Calculated properties

Formula & Space group & Theory & Result \\
\hline
AgZn$_{2}$BO$_{4}$ & I$\bar{4}$2m, no. 121 & r2SCANh & computed E$_{g}$^dir 2.78 eV; mass density 6.31 g cm⁻³; energy above the convex hull of competing phases 43 meV/atom \\
Sr12Zn2Co6O25 & C2/m & a learned potential, quasi-harmonic to first order, on a structure that the potential relaxed and DFT didn't & average linear thermal expansion coefficient at 300 K (machine-learning potential) 10.1 10⁻⁶/K; linear thermal expansivity α averaged over 300–1000 K with a machine-learned force field 11.1 10⁻⁶/K; average Grüneisen parameter at 300 K from a machine-learning potential 1.26; α$_{V}$ K$_{T}$ (300 K, ML potential) 3.32 MPa/K \\